{"formula": "CHfSiZr", "sg": "P4/mmm", "xc": "SevenNet-0 (machine-learned potential)", "elastic constant C44 [GPa]": 55.69, "Poisson's ratio (Hill average)": 0.279, "longitudinal speed of sound in a polycrystal [km/s]": 5.916, "transverse speed of sound in a polycrystal [km/s]": 3.274, "elastic Debye temperature [K]": 425.2}
{"formula": "RhAl3", "sg": "Pm-3m", "xc": "GGA-PBEsol", "elastic constant C44 [GPa]": 52.44, "Poisson's ratio (Hill average)": 0.342, "longitudinal speed of sound in a polycrystal [km/s]": 6.352, "transverse speed of sound in a polycrystal [km/s]": 3.116, "elastic Debye temperature [K]": 430.2}
{"formula": "B2 RhAl", "sg": "Pm-3m", "xc": "GGA-PBEsol", "elastic constant C44 [GPa]": 120.3, "Poisson's ratio (Hill average)": 0.297, "longitudinal speed of sound in a polycrystal [km/s]": 6.497, "transverse speed of sound in a polycrystal [km/s]": 3.491, "elastic Debye temperature [K]": 491.8}
{"formula": "AgCuSb2", "sg": "P-3m1", "xc": "PET-OMat-S (machine-learned potential)", "elastic constant C44 [GPa]": 19.81, "Poisson's ratio (Hill average)": 0.377, "longitudinal speed of sound in a polycrystal [km/s]": 3.303, "transverse speed of sound in a polycrystal [km/s]": 1.470, "elastic Debye temperature [K]": 175.8}
{"formula": "Ru2Ti3", "sg": "I4/mmm", "xc": "MACE-MPA-0 (machine-learned potential)", "elastic constant C44 [GPa]": 69.48, "Poisson's ratio (Hill average)": 0.298, "longitudinal speed of sound in a polycrystal [km/s]": 6.357, "transverse speed of sound in a polycrystal [km/s]": 3.412, "elastic Debye temperature [K]": 461.4}
{"formula": "delafossite CuInO2", "sg": "R-3m", "xc": "GGA-PBEsol", "elastic constant C44 [GPa]": 17.82, "highest zone-centre vibration of the computed cell [cm⁻¹]": 656.0, "Poisson's ratio (Hill average)": 0.374, "longitudinal speed of sound in a polycrystal [km/s]": 5.362, "transverse speed of sound in a polycrystal [km/s]": 2.403, "elastic Debye temperature [K]": 337.4}
{"formula": "NbTaW2", "sg": "P4/mmm", "xc": "PET-OMAD-S (machine-learned potential)", "elastic constant C44 [GPa]": 59.98, "Poisson's ratio (Hill average)": 0.377, "longitudinal speed of sound in a polycrystal [km/s]": 4.349, "transverse speed of sound in a polycrystal [km/s]": 1.933, "elastic Debye temperature [K]": 255.0}
{"formula": "RuTaVW", "sg": "F-43m", "xc": "GGA-PBEsol", "elastic constant C44 [GPa]": 88.52, "Drude plasma energy (mean over directions) [eV]": 3.296, "resistivity times mean free path, ρλ (mean over directions) [10⁻¹⁶ Ω m²]": 20.77, "Poisson's ratio (Hill average)": 0.324, "longitudinal speed of sound in a polycrystal [km/s]": 5.376, "transverse speed of sound in a polycrystal [km/s]": 2.746}